DFT results

tetragonal Lu4CS3 (I4/mmm, No. 139); PET-OMAD-S (machine-learned potential); cell volume per atom 18.1 Å^3/atom
tetragonal GaTlLi2Te4 (I-4, No. 82), +2% axial strain along [001] at fixed cross-section; GGA-PBEsol; lowest ω_opt(Γ) (< 0 if imaginary) 36.32 cm-1
tetragonal LuSbO4 (I41/a, No. 88); GGA-PBEsol (remark: without LO-TO splitting); highest Γ-point phonon frequency 711 cm-1
Zr3C (Immm); r2SCAN+rVV10; cell volume per atom 19.2 Å^3/atom